Computed values

MoI2/Mo(110); optB88-vdW//rev-vdW-DF2 (remark: the same calculation in rev-vdW-DF2 missed its lab check; a bond is so stretched that an adsorbate may be little more than its pieces; some starts fell apart, so it may be short-lived); formation energy w.r.t. Mo(s) + HI(g) + H2(g) -4.08 eV
Ru(CH2C(CH)CH2) adsorbed on Ru(0001) precovered with 11.8 O per nm², 1.02 nm² cell; r²SCAN+rVV10//rev-vdW-DF2 (remark: the same calculation in rev-vdW-DF2 missed its lab check on clean surfaces); formation energy w.r.t. Ru(s) + CH4(g) + H2(g) 6.47 eV
MoNF4 adsorbed on Mo/N-terminated β-Mo2N(001); optB88-vdW//rev-vdW-DF2 (remark: the same calculation in rev-vdW-DF2 missed its lab check); formation energy (reference phases: Mo(s), HF(g), NH3(g), H2(g)) -5.56 eV
SiCl2OCH(CH3)2 adsorbed on Si-terminated C49-TiSi2(021) (axes a < c < b); RPBE//rev-vdW-DF2 (remark: the same calculation in rev-vdW-DF2 missed its lab check); formation energy against CH4(g), H2O(g), SiH4(g), HCl(g) and H2(g) 0.61 eV